Simulation summary

We ran r2SCAN+rVV10 on a free-standing (100) film of 12 cation layers cut from polar orthorhombic (Pmn21) HfO2 (indexed on a 3.4 × 5.1 × 3.8 Å cell, bare) (remark: not checked against measurements) and found that its surface stress along the 5.13 Å cell edge (tensile positive) is -0.26 N/m, its in-plane surface stress normal to the 5.13 Å lattice vector (positive = tensile) is 3.60 N/m and its absolute shear surface stress along the 5.13 Å lattice vector is 0.03 N/m.